Calculated properties

r²SCAN+rVV10 predicts that RbTmS₂ (0001) with a Ba₂ZnBi₂ (110) overlayer has a W_sep of 0.664 J m⁻², a closest atomic contact across the interface of 3.15 Å and a dipole-induced potential shift at the interface of 2.75 eV.
HSE06 with spin–orbit coupling predicts that the In₀.₄₃₇₅Ga₀.₅₆₂₅As₀.₂₅P₀.₇₅/In₀.₄₃₇₅Al₀.₅Ga₀.₀₆₂₅As₀.₆₈₇₅P₀.₃₁₂₅ heterojunction, (001) orientation, at the in-plane lattice constant of In₀.₃₇₅Al₀.₆₂₅As has an Ec(In₀.₄₃₇₅Al₀.₅Ga₀.₀₆₂₅As₀.₆₈₇₅P₀.₃₁₂₅) - Ec(In₀.₄₃₇₅Ga₀.₅₆₂₅As₀.₂₅P₀.₇₅) of 0.269 eV, an Ev(In₀.₄₃₇₅Ga₀.₅₆₂₅As₀.₂₅P₀.₇₅) - Ev(In₀.₄₃₇₅Al₀.₅Ga₀.₀₆₂₅As₀.₆₈₇₅P₀.₃₁₂₅) of 0.149 eV, a calculated bandgap of In₀.₄₃₇₅Ga₀.₅₆₂₅As₀.₂₅P₀.₇₅ of 1.31 eV and a calculated bandgap of In₀.₄₃₇₅Al₀.₅Ga₀.₀₆₂₅As₀.₆₈₇₅P₀.₃₁₂₅ of 1.73 eV.
r²SCAN+rVV10 with HSE06 band edges gives Fm-3m Na2O(110) on I-42d CuGaSe2(110) an Ev(Na₂O) - Ev(CuGaSe₂) of -2.50 eV and an Ec(Na₂O) - Ec(CuGaSe₂) of -0.272 eV.
r²SCAN+rVV10 predicts that SnO₂ (110) with a P (010) overlayer, coincidence cell 3 has a W_sep of 0.474 J m⁻², a closest atomic contact across the interface of 1.56 Å and a dipole-induced potential shift at the interface of -0.943 eV.
r²SCAN predicts that Ti5Ge3 on Ge(001) has a γ_int of 0.961 J m⁻².
r²SCAN predicts that a Ta/InAs (110) Schottky contact has a γ_int of 0.0604 J m⁻².
r²SCAN+rVV10 predicts that ZnO (112̄0) with an Ag (111) overlayer (remark: this method failed a lab check: work of separation) has a W_sep of 1.10 J m⁻².
r²SCAN+rVV10 gives BAs (111)B with a SrAg₅ (0001) overlayer a closest atomic contact across the interface of 2.82 Å.
HSE06 with spin–orbit coupling predicts that the GaAs/Mg₀.₄₃₇₅Zn₀.₅₆₂₅Se heterojunction, (110) orientation, at the in-plane lattice constant of Ge has an Ev(GaAs) - Ev(Zn₀.₅₆₂₅Mg₀.₄₃₇₅Se) of 1.29 eV, a calculated bandgap of GaAs of 1.31 eV and a calculated bandgap of Mg0.4375Zn0.5625Se of 2.77 eV.
r²SCAN+rVV10 gives GaPO₄ (101̄0) with a HfO₂ (011) [Pbca] overlayer a W_sep of 1.29 J m⁻², a closest atomic contact across the interface of 1.77 Å and a dipole-induced potential shift at the interface of -0.984 eV.
r²SCAN+rVV10 with HSE06 band edges gives MnTiO₃ (011̄2)/Ca₂SnO₄ (010) an Ev(MnTiO₃) - Ev(Ca₂SnO₄) of 1.42 eV and an Ec(MnTiO₃) - Ec(Ca₂SnO₄) of 0.305 eV.
r²SCAN+rVV10 gives KCl (001) (rock salt type) with an Ag (111) overlayer a vertical distance across the interface of 3.20 Å.
r²SCAN+rVV10 predicts that Ta₃I₇ (001) with a LiPb (101̄1) overlayer (remark: this method failed a lab check: work of separation) has a W_sep of 0.512 J m⁻².
r²SCAN+rVV10 predicts that Pna21 MgGeN2(010) on F-43m ZnS(100) has a W_sep of 1.62 J m⁻², a closest atomic contact across the interface of 1.90 Å and a dipole-induced potential shift at the interface of -0.0960 eV.
r²SCAN+rVV10 gives LaAlO₃ (101̄0) (rhombohedral perovskite type) with a Co (0001) overlayer (remark: this method failed a lab check: a work of adhesion's change between two substrates) a W_sep of 1.21 J m⁻², a Wad (capped at 2γ_metal) of 1.21 J m⁻² and a contact angle (CA) of 122 deg.
r²SCAN+rVV10 with HSE06 band edges predicts that NiF₂ (100)/Si (110) has an Ev(NiF₂) - Ev(Si) of -3.18 eV and an Ec(NiF₂) - Ec(Si) of 1.69 eV.